According to r2SCAN ΔSCF, a defect pair of O substituting for S and Ta substituting for Mo in 2H-MoS2 (No. 194) (2H polytype, at the measured lattice, charge -1, atom: Mo with 1 O at 2.08 Å and 5 S at 2.39 to 2.42 Å, 2.1 Å from the defect) (remark: such values missed their lab check, which had only other elements) has a Mo 3d core-level binding energy shift from the defect-free crystal of -0.28 eV, a Mo 3d initial-state CLS vs. defect-free bulk of -0.27 eV and a final-state contribution to the Mo 3d core-level shift relative to the perfect crystal of -0.01 eV. According to r2SCAN+rVV10, P42/nmc-phase Hf0.25Zr0.75O2 whose cation sites are 12.5% Sc and whose O sites are 3.12% vacant, the vacancies compensating the dopant (stress-free, one quasi-random Zr21Hf7Sc4O62 cell) (remark: not checked against measurements) has an orientationally averaged ε_∞ of 4.96. According to DFT-r2SCAN, a Ga atom (neighbours O at 1.83, 1.86, 1.91 and 1.93 Å; nearest metal Ga at 2.72 Å; 2.26 Å from the defect) at an O vacancy (charge +2; the missing O was bonded to 3 Ga; nearest metals Ga at 1.8 Å, Ga at 2.3 Å, Ga at 2.4 Å, Ga at 2.5 Å and In at 3.5 Å) in amorphous In-Ga mixed oxide with a molar In-to-Ga ratio of 1:5 (remark: such values missed their lab check; a learned potential made the glass) has a ⁷¹Ga C_Q of 32.7 MHz and an electric-field-gradient (EFG) asymmetry η of 0.39. At the harmonic transition-state theory on rev-vdW-DF2 level, Si2H6* dissociation to SiH3SiH2* + H* on the (100) face of Ni-terminated δ-Ni2Si, axes chosen so that b < a < c, carrying 5.7 Cl per nm² (1.05 nm² cell) (remark: this method missed its lab check on clean surfaces' barriers; the barrier may be too high, as the path starts above the reactants' lowest state; the saddle has no imaginary mode on a rigid slab) shows a decadic logarithm of the reactive sticking coefficient at 300 °C in the absence of blocking by the layer of 0.0. At the DFT-r2SCAN level, an O vacancy near the interfaces of Hf0.5Zr0.5O2 over SiO2 on Si(001) (0.2 Å into the Si from interface 4, the lower (001) face of Si against SiO2, at a site bonded to 2 Si, Fermi level at the VBM of Si, against O2 molecules) (remark: one site in one model; not checked against measurements) shows a ΔH_f (q = 0) of 4.69 eV, a ΔH_f (q = -1) of 6.98 eV and a ΔH_f (q = -2) of 8.05 eV. According to RPBE//r2SCAN+rVV10, the etch step *TiF2 + HF(g) → *TiF2-F + H (on 1 O) (HF splitting its H-F bond) on fluorinated anatase TiO2(101), with 5.2 terminal F and 5.2 bridging F per nm² (1.16 nm² cell) (remark: not checked against measurements) has an E_a (from the adsorbed state) of 1.38 eV, a relative TS energy (separated reactants = 0) of 1.38 eV and a reverse barrier of 0.40 eV. At the r2SCAN+rVV10 level, the band of the up-and-down vibration of H bonded to three Mo (mixed with the in-plane vibration of H bonded to three Mo; 2 modes per cell) at the reacting site after the step H2 → H* + H* (H2 dissociates at a bond to H) on O/Mo(110) (2×1), 0.5 ML in threefold hollow sites (1.1 nm² cell) (remark: not checked against measurements; the product may have lower forms) shows an infrared intensity per cell for polarization perpendicular to the surface of 3.1 km/mol. According to DFT-r2SCAN, an In atom (with a share of the trapped electrons; neighbours O at 2.13, 2.16, 2.16 and 2.58 Å; nearest metal Zn at 2.59 Å; 2.55 Å from the defect) at an O vacancy holding one H (charge -1; as H on metal; the missing O was bonded to 1 In, 1 Ga and 1 Zn; nearest metals Ga at 1.8 Å, Zn at 2.1 Å, In at 2.6 Å, Zn at 3.0 Å and Ga at 3.2 Å) in amorphous In-Ga-Zn oxide (In:Ga:Zn = 1:2:1) (remark: a learned potential made the glass; it may ionize in a larger cell; metals trap two of the electrons, and in HSE06 such forms are almost never as stable as charge +1) has a Δn_s in the atomic sphere relative to the same atom without the defect of 0.18. According to PW6B95-D3(BJ)//ωB97X-D3(BJ), the reactant complex of the gas-phase silylation Co(tmeda)Cl2 + SiHCl3 → Co(SiCl3)(tmeda)Cl + HCl (quartet; tmeda: tetramethylethylenediamine) (remark: not checked against measurements) has an enthalpy minus the summed enthalpies of the isolated reactants, all at 298 K of -25.2 kJ/mol. At the DFT-r2SCAN level, P on W's site in amorphous W4N (mean over sites) (remark: not checked against measurements; a learned potential made the glass) shows a formation energy of the substitutional atom, bulk P and W references of -0.45 eV. According to PBEsol on HSE06 geometries, a defect pair of In substituting for Sn and Sb substituting for Sn in rutile SnO2 (No. 136) (charge +1, spin 1/2, about Cs symmetry, nucleus: Sn with 6 O at 2.04 to 2.12 Å, 4.88 Å from the atom with the most spin, mean of 2 alike) has a N↑ − N↓ in the atom's Voronoi cell of -0.001 electrons. At the DFT-r2SCAN level, the Σ3 (111)[1-10] symmetric tilt CSL boundary in CsCl-type IrAl with Ir substituted by Sn (substituting on the most open Ir site, one solute atom per 0.62 nm²) (remark: not checked against measurements) shows an energy of the segregated solute minus that of the solute on a substitutional site in bulk IrAl of -3.19 eV. According to RPBE, grain boundary diffusion of Th along the Σ5 (310)[001] symmetric tilt grain boundary in fcc Ir (remark: the same calculation in r2SCAN missed its lab check) has an energy of substitutional Th relative to the lowest-energy Th configuration there of 0.00 eV, a substitutional thorium–iridium vacancy pair energy relative to the most stable thorium state there of 0.66 eV and an energy of the Th interstitial/interstitialcy relative to the lowest-energy Th configuration there of 1.11 eV. According to HSE06 on r2SCAN+rVV10 geometries, Ce-doped polar orthorhombic Hf0.5Zr0.5O2 (Pca2₁) with Ce on 12.5% of cation sites ((111) film at -2% biaxial strain, one quasi-random Hf14Zr14Ce4O64 cell, lowest unconstrained path found for polarization reversal in 32 formula units) (remark: not checked against measurements) has a polarization switching barrier of 14.7 meV per formula unit. At the transition-state theory on ωB97M-V//PBE0-D3(BJ) level, the gas-phase reaction AlMe2(tBu) → AlHMe2 + Me2C=CH2 (remark: not checked against measurements) shows a log10 of the high-pressure-limit unimolecular rate constant k∞ in s⁻¹ at 200 °C of -2.2, a log10 of the high-pressure-limit unimolecular rate constant k∞ in s⁻¹ at 300 °C of 0.4 and a log10 of the high-pressure-limit unimolecular rate constant k∞ in s⁻¹ at 400 °C of 2.3. According to r2SCAN-D4/SMD//B3LYP-D4, HCl-mediated Al–O bond scission in the Al2O3 model cluster Al(OH)2(H2O)-OAl(OH)2(H2O) in water (3 further explicit waters, etchant at 1 mol/L, its parts already together, a path on which the metal first binds the new group) (remark: this method missed its lab check; the vibrations don't confirm a saddle; includes the metal's uptake of water; the metal may hold too few waters; forms with a further bridge, which can be much lower, were left out) has a G(TS2) − G(separated reactants) for the Al–O bond-breaking step at 25 °C of 0.2 kJ/mol. According to DFT-HSE06, Pca2₁ HfO2 with 3.12% La on cation sites and 1.56% H on anion sites (stress-free, one quasi-random Hf31LaO63H cell) (remark: not checked against measurements) has an orientationally averaged ε_∞ of 4.42. At the PBEsol on r2SCAN+rVV10 geometries level, a substrate-free Hf0.5Zr0.5O2 film 8 cation layers thick, cut parallel to the (111) plane of the non-polar Pbcn crystal (indexed on a 4.9 × 5.7 × 5.2 Å cell, Hf and Zr in alternate planes, bare) (remark: not checked against measurements; it may have no barrier to the lower form; only metastable) shows an E_surf (mean of both faces) of 1.30 J/m^2, a ΔE_tot w.r.t. the bulk P21/c phase of 391.7 meV per cation and a magnitude of the vacuum-level step across the film of 0.23 eV. According to r2SCAN+rVV10 with HSE06 band edges, Ag substituting for Mo in 2H-MoSe2 (No. 194) (remark: less sure for a partly filled d or f shell) has a (-1/0) level relative to the valence band maximum of 0.69 eV and a (-1/0) level's depth below the conduction band minimum of 0.70 eV. According to DFT-HSE06, Al on C's site next to S on C's site in C (Fd-3m) (in its lowest form at each charge) has a ΔE_f (q = 0) at a hydrostatic volume change ΔV/V_0 = -1.5% of 796 meV, a ΔE_f (q = 0) at a hydrostatic volume change ΔV/V_0 = +1.5% of -782 meV, a strain-induced change in formation energy of the defect in charge state 0, most favourable orientation, (001) biaxial strain of -2% of 1703 meV, a strain-induced change in formation energy of the defect in charge state 0, most favourable orientation, (001) biaxial strain of +2% of -2129 meV, a formation energy at -1% strain under [110] uniaxial stress relative to the unstrained crystal, charge state 0, energetically most favourable orientation of 350 meV and a formation energy at +1% strain under [110] uniaxial stress relative to the unstrained crystal, charge state 0, energetically most favourable orientation of -712 meV. According to DFT-PBEsol, the band of the symmetric C-H stretch of CH3 bonded to Si (one mode per cell) at the reacting site after the step SiH3CH3(g) → SiH2CH3* + H* (at the two atoms of one dimer (bare Ge and bare Ge)) on clean Ge(001)-2×1 (2.6 nm² cell) (remark: the product may have lower forms) has a mean bond distance of the stretching bonds of 1.103 Å. According to HSE06 on r2SCAN geometries, the recoil ejection of F from the surface of fluorinated α-Al2O3(0001), with 5.1 terminal F and 5.1 bridging F per nm² (kick along the outward normal to the F atom, which has 3 F-Al bonds to the surface and lies 2.33 Å below the highest atom, 1.37 nm² cell at 0 K) (remark: not checked against measurements) has a single-point removal energy of neutral F with no geometry optimization of 7.58 eV. At the r2SCAN+rVV10//rev-vdW-DF2 level, the surface reaction Al(CH3)3F* + RuF4* ⟶ Al(CH3)2F* + Ru(CH3)F4* on the Al/Ru-terminated RuAl(110) slab (remark: the same calculation in rev-vdW-DF2 missed its lab check; a bond is so stretched that an adsorbate may be little more than its pieces; the energy of spin polarization is rev-vdW-DF2's; the path may not begin at the reactant's pose; the slab's lower magnetic state isn't used; further bonds break past the saddle) shows an activation barrier with respect to the separately adsorbed reactants of 0.88 eV. At the r2SCAN+rVV10 level, the polar Pca2₁ phase of HfO2 with 6.25 cat.% Ca and compensating vacancies on 3.12% of O sites (clamped to the polar phase's (001) plane at 0% biaxial strain, in its own lowest orientation, one quasi-random Hf30Ca2O62 cell) (remark: not checked against measurements) shows a relative energy with respect to the ferroelectric Pca2_1 film of 0.0 meV per formula unit.